DFT results

Task: estimate the r²SCAN result for Na$_3$VO$_4$ [#11].
Answer: density 2.85 g/cm³, energy above competing phases 31 meV/atom and cohesive energy 4.72 eV/atom
Experimentally, Na3VO4 (cubic) has a density of 2.722 g/cm³.

Task: estimate the r²SCAN result for VNi$_3$Al$_2$ [#164].
Answer: density 6.56 g/cm³, cohesive energy 4.79 eV/atom and states at Fermi level 0.56 per eV per atom

Task: estimate the r²SCAN+rVV10 result for K3Au3Sb2 [R-3m].
Answer: density 6.71 g/cm³ and cohesive energy 2.98 eV/atom

Task: estimate the PBE result for TaB [#62].
Answer: density 14.00 g/cm³, energy above competing phases -60 meV/atom, cohesive energy 8.01 eV/atom and states at Fermi level 0.20 per eV per atom
As measured, TaB (orthorhombic, Cmcm) has a density of 14.2 g/cm³ (298 K).

Q: What does r²SCAN give for K2Pd3F12 [P-1]?
A: The density is 4.28 g/cm³ and the cohesive energy is 3.30 eV/atom.

Task: estimate the r²SCAN result for CrFe$_2$GaGe$_2$ [#38].
Answer: density 6.92 g/cm³, energy above competing phases 63 meV/atom, cohesive energy 3.91 eV/atom and states at Fermi level 0.38 per eV per atom

Q: What does PBE give for YCo5 [P6/mmm]?
A: The density is 7.69 g/cm³, the energy above competing phases is 21 meV/atom, the cohesive energy is 4.99 eV/atom and the states at Fermi level is 1.69 per eV per atom.
When it is measured, the density is 7.6 g/cm³ (X-ray density).

Q: What does r²SCAN give for RbNbO$_3$ [#139]?
A: The density is 2.20 g/cm³, the energy above competing phases is 110 meV/atom and the cohesive energy is 5.76 eV/atom.

Q: What does r²SCAN give for ordered SrHf$_{0.5}$Zr$_{0.5}$O$_3$ [#14]?
A: The density is 6.52 g/cm³ and the cohesive energy is 6.89 eV/atom.

Task: estimate the r²SCAN result for LaMgSi [#109].
Answer: density 4.13 g/cm³ and cohesive energy 3.93 eV/atom

Q: What does r²SCAN+D4 give for SiH$_3$Cl [#36]?
A: The density is 1.30 g/cm³ and the energy above competing phases is 8 meV/atom.

Task: estimate the r²SCAN+U result for SrCoGe$_2$O$_6$ [#146].
Answer: density 4.98 g/cm³ and energy above competing phases 37 meV/atom

Q: What does r²SCAN give for PaURh$_2$ [#216]?
A: The density is 15.83 g/cm³, the energy above competing phases is 69 meV/atom, the cohesive energy is 6.34 eV/atom and the states at Fermi level is 0.96 per eV per atom.

Q: What does r²SCAN give for Li$_7$BaCa [#166]?
A: The density is 1.43 g/cm³, the energy above competing phases is 7 meV/atom, the cohesive energy is 1.69 eV/atom and the states at Fermi level is 0.74 per eV per atom.

Task: estimate the r²SCAN result for CaCr$_2$Se$_4$ [#227].
Answer: density 4.49 g/cm³ and cohesive energy 3.87 eV/atom

Task: estimate the r²SCAN+rVV10 result for Na2ThP2 [P-3m1].
Answer: density 4.64 g/cm³, energy above competing phases -17 meV/atom and cohesive energy 4.17 eV/atom

Q: What does r²SCAN give for LiCuF4 [P21/c]?
A: The density is 3.96 g/cm³ and the cohesive energy is 3.69 eV/atom.

Q: What does r²SCAN+U give for Ba$_4$Fe$_4$O$_{11}$ [#38]?
A: The density is 5.82 g/cm³ and the energy above competing phases is 2 meV/atom.

Task: estimate the r²SCAN result for CsIrO$_4$ [#57].
Answer: density 7.01 g/cm³, energy above competing phases 136 meV/atom, cohesive energy 4.07 eV/atom and states at Fermi level 0.64 per eV per atom

Q: What does r²SCAN+rVV10 give for Rb2KAlAs2 [Ibam]?
A: The density is 3.35 g/cm³ and the cohesive energy is 2.74 eV/atom.

Task: estimate the r²SCAN result for HfMo$_4$Sb$_4$ [#87].
Answer: density 9.55 g/cm³, energy above competing phases 38 meV/atom, cohesive energy 4.46 eV/atom and states at Fermi level 0.16 per eV per atom

Q: What does r²SCAN give for Al(CO3)F [P-62c]?
A: The density is 2.38 g/cm³, the energy above competing phases is 24 meV/atom and the cohesive energy is 5.87 eV/atom.

Q: What does r²SCAN give for Ca$_2$Pd$_2$Ge [#43]?
A: The density is 5.68 g/cm³ and the states at Fermi level is 0.22 per eV per atom.

Task: estimate the r²SCAN result for NdPd2Pt [P4/mmm].
Answer: density 12.65 g/cm³, energy above competing phases 15 meV/atom and states at Fermi level 0.41 per eV per atom

Task: estimate the PBEsol result for MgVO$_3$ [#148].
Answer: density 4.16 g/cm³ and states at Fermi level 0.48 per eV per atom

Task: estimate the r²SCAN result for Rb$_2$Al$_2$Sb$_2$O$_7$ [#164].
Answer: density 4.10 g/cm³, energy above competing phases -52 meV/atom and cohesive energy 4.92 eV/atom

Q: What does r²SCAN give for Er$_2$NiBi$_2$ [#160]?
A: The density is 10.59 g/cm³, the energy above competing phases is 30 meV/atom and the states at Fermi level is 0.13 per eV per atom.

Task: estimate the r²SCAN result for MgMnSi2 [Pnma].
Answer: density 3.91 g/cm³, energy above competing phases 176 meV/atom, cohesive energy 3.63 eV/atom and states at Fermi level 0.20 per eV per atom

Task: estimate the PBE result for Ag2Mn3F12 [P-4m2].
Answer: density 4.07 g/cm³, energy above competing phases 49 meV/atom, cohesive energy 3.84 eV/atom and states at Fermi level 0.05 per eV per atom

Q: What does r²SCAN give for NaCaP [#189]?
A: The density is 2.31 g/cm³ and the cohesive energy is 3.16 eV/atom.

Task: estimate the r²SCAN result for FeSbO$_4$ [#113].
Answer: density 6.06 g/cm³, energy above competing phases -78 meV/atom and cohesive energy 4.70 eV/atom
In experiments on FeSbO4 (rutile, P42/mnm), the density is 6 g/cm³ (powder).

Q: What does r²SCAN give for Mn2TlAsTe [I4mm]?
A: The density is 6.50 g/cm³ and the cohesive energy is 3.18 eV/atom.